tetragonal Sr2RuTiO6 (P4/mmm) by PBEsol → DOS within ~0.2 eV of EF 0.362 states/eV per atom, spin polarization ratio near the Fermi energy 20.66 %